Computed values

| crystal | system | theory | remark | net Ir growth per cycle (200 °C) [atoms/nm²] |
|---|---|---|---|---|
| thermal ALD of Ir on Ir(100) using IrF6 and SiH4 | doses: 10 Pa for 2 s then 100 Pa for 10 s, with 5 s purges | a mean-field microkinetic model on optB88-vdW//rev-vdW-DF2 (worse than guessing on published processes) | this model missed its lab check; some by-products' volatility is assumed; no growth of Ir; that may be false, as this functional puts deposition too far uphill; a gap in growth may be false, as a full layer can jam in the model | 0.014 |